Crystal & Symmetry & System & Theory & Remark & Result & experiment \\
\hline
AgAu$_{4}$Pd & P$\bar{6}$m2, hexagonal & at 3 GPa & DFT (PBEsol) & doubtful & density of states within about 0.2 eV of the Fermi energy 0.336 states/eV per atom & - \\
A-type Y2O3 & P-3m1 & -0.5% biaxial strain in the (0001) plane & HSE06@PBE & - & computed E$_{g}$^dir 6.103 eV & unstrained Y2O3 (Ia-3): band gap 5.7 eV \\
KAgBr2 & P-3m1 & - & GW (G0W0 from PBE) & - & computed E$_{g}$^dir 4.041 eV & - \\
Ti2Ag & I4/mmm & +3% uniaxial strain along [110], other dimensions held & PW91 & - & computed VBM–CBM gap 0.00 eV & - \\
Pb$_{5}$C$_{3}$Ge$_{2}$ & P3m1, trigonal & at 1 GPa & optB86b-vdW & - & computed VBM–CBM gap 0.00 eV & - \\
InGa3TeSe3 & P3m1 & - & PET-OMAD-S+D3(BJ) (machine-learned potential) & without LO-TO splitting & highest phonon wavenumber at q = 0 (without LO–TO splitting) 293 cm⁻¹ & - \\
Mg$_{4}$Zn$_{3}$O$_{7}$ & R$\bar{3}$m, rhombohedral & +1.5% uniaxial strain along [0001] & MACE-MPA-0 (machine-learned potential) & - & energy relative to the unstrained structure 1.848 meV per atom; uniaxial stress σ (positive in tension) 4.018 GPa & - \\
FeCoNi$_{2}$ & R$\bar{3}$m, rhombohedral & -0.5% biaxial strain in the (0001) plane & DFT (PBEsol) & - & magnetic moment 1.37 μB per atom & - \\